Computed values

compound; case; functional; remark; result
pristine monoclinic HfO2(001); C atom (bonded to 3 H and In, and to Hf of the surface) of intact adsorbed InMe3, surface concentration Γ = 0.95 nm⁻²; r2SCAN ΔSCF on r2SCAN+rVV10 geometries; "not checked against measurements; the surface is metastable, as it has a lower form"; "core-level C 1s binding-energy shift (relative to C bonded to 3 H and In in gaseous InMe3) -0.42 eV; initial-state part of the C 1s shift (relative to C bonded to 3 H and In in gaseous InMe3) 0.83 eV; final-state (screening) part of the C 1s shift (relative to C bonded to 3 H and In in gaseous InMe3) -1.25 eV"
α-cristobalite SiO2(101) with 4.9 single silanols per nm²; "C atom (in C3H9O4Si; bonded to 3 H and C) of the adsorbed product of the step O-SiHMe(OEt)* + O3 → O-SiMe(OEt)(OOOH)* (earlier: SiHMe(OEt)2 binds at O-H and loses OEt as EtOH), coverage 0.61 per nm²"; PBEsol ΔSCF on r2SCAN+rVV10 geometries; "its lab check passed, but had no case like this; the product may have lower forms"; core-level C 1s binding energy (from the vacuum level of the adsorbate-free surface, calibrated to one measured line) 290.50 eV